Simulation summary

Formula, Symmetry, Functional, Result
Sr2CuUO6, C2/m, r2SCAN meta-GGA, net spin moment 0.00 Bohr magnetons per atom
cubic Ni₆PtSb, No. 225, r2SCAN meta-GGA, J_s 0.43 T; spin polarization of the density of states at the Fermi level -52 %
tetragonal MgNi₇Sb₂, No. 139, r2SCAN meta-GGA, "plasma frequency ω_p 4.19 eV; v_F,rms 3.47 ×10⁵ m/s; λ × ρ_0 12.1 ×10⁻¹⁶ Ω m²; ħω_p,min 4.15 eV; max. plasma freq. 4.27 eV; ρλ product along the best axis 11.7 ×10⁻¹⁶ Ω m²"
Tl2PtI5, Fmmm, r²SCAN+rVV10, occupation n_6s per Tl atom 1.9; occupied Tl 6s band center relative to the Fermi level -5.16 eV; occupation n_6p per Tl atom 1.0; occupation n_5d per Pt atom 8.7; occupied Pt 5d band center relative to the Fermi level -3.64 eV; occupation n_5p per I atom 5.1